We ran r2SCAN shifted to the HSE06 gap with spin–orbit coupling on At6K2Ti [Fm-3m] and found that its refractive index at long wavelengths is 2.84, its electronic permittivity is 8.05, its refractive index at 589 nm is 2.13, its onset of direct absorption at 1 per μm is 1.17 eV, its computed onset above band gap is 0.05 eV and its onset of direct absorption at 10 per μm is 1.30 eV.

When RbB3O5 [C2/c] is calculated with r2SCAN shifted to the HSE06 gap, the refractive index at long wavelengths is 1.60, the electronic permittivity is 2.56, the refractive index at 589 nm is 1.61, the birefringence at long wavelengths is 0.066, the birefringence at 589 nm is 0.067 and the Abbe number is 93.

We ran r2SCAN+rVV10 shifted to the HSE06 gap on C2H6CsNO4S2 [P21/c] and found that its refractive index at long wavelengths is 1.60, its electronic permittivity is 2.56, its refractive index at 589 nm is 1.61, its birefringence at long wavelengths is 0.042, its birefringence at 589 nm is 0.044 and its Abbe number is 65.

When FeF3 [Fd-3m] is calculated with r2SCAN+U shifted to the HSE06 gap, the refractive index at long wavelengths is 1.44, the electronic permittivity is 2.08, the refractive index at 589 nm is 1.46, the Abbe number is 31, the onset of direct absorption at 1 per μm is 5.04 eV and the computed onset above band gap is 0.17 eV. In the lab, FeF3 (rhombohedral, R-3c) shows a refractive index of 1.54 (single crystal, at 525 nm).